Formula & Space group & Case & Method & Remark & Result \\
\hline
ZrTa2C3 & C2/m & Immm order & DFT (PBE) & - & density of states within about 0.4 eV of the Fermi level 0.292 states/eV per atom \\
Zr$_{5}$HfN$_{6}$ & No. 10 & +2.4% biaxial strain in the (001) plane & DFT (PBEsol) & - & density of states within about 0.4 eV of the Fermi level 0.324 states/eV per atom; energy relative to the unstrained cell 19.56 meV/atom; mean in-plane stress, positive in tension 10.60 GPa \\
W$_{3}$Zr$_{2}$NbN$_{6}$ & No. 156 & - & rVV10 & - & density of states within about 0.4 eV of the Fermi level 0.481 states/eV per atom \\
Sn$_{4}$Cu$_{3}$Au & No. 5 & - & r2SCAN meta-GGA & - & density of states within about 0.4 eV of the Fermi level 0.314 states/eV per atom \\
W2Re2S7Se & Pm & - & PBE+D3(BJ) & - & density of states within about 0.4 eV of the Fermi level 0.385 states/eV per atom \\
Y10Ge3Si3 & P-62m & - & r2SCAN meta-GGA & doubtful: the average over energy may be far from the value at the Fermi level itself, and can even change the other way & density of states within about 0.4 eV of the Fermi level 0.528 states/eV per atom \\
Si$_{2}$GeSn & No. 8 & - & DFT (PBEsol) & - & density of states within about 0.4 eV of the Fermi level 0.123 states/eV per atom \\
Hf3Si3As8 & Imm2 & - & TPSS & - & density of states within about 0.4 eV of the Fermi level 0.380 states/eV per atom \\